crystal	space group	case	method	energy difference ΔE with respect to the unstrained lattice [meV per atom]	stress in shear [GPa]
rhombohedral HgZn4S5	#160	shear strain of +2.4% between the [0001] and [11-20] directions	PET-MAD-S 1.6 (machine-learned potential)	0.870	0.571